{"compound": "AgCuHgSnTe4", "space_group": "I-4", "method": "Boltzmann transport at a constant relaxation time (r²SCAN's bands fitted to HSE06's, with spin-orbit coupling)", "complexity factor with 10²⁰ holes per cm³ at 300 K": 1.6}